orthorhombic Sc3AgN(010) surface (Imma) by DFT-r2SCAN -> E_surf 1.44 J m⁻²
orthorhombic WIr2 (Cmcm) by DFT-r2SCAN -> volume per atom 14.6 Å³/atom
orthorhombic Ra2Sc2O5 (Pbam) by DFT-r2SCAN -> shear modulus μ 54 GPa, Young's modulus 139 GPa
monoclinic Ta3O6N (Cm) by r2SCAN+rVV10 -> decomposition energy ΔEd (compound minus competing phases) 44 meV atom⁻¹, E_coh per atom 7.47 eV/atom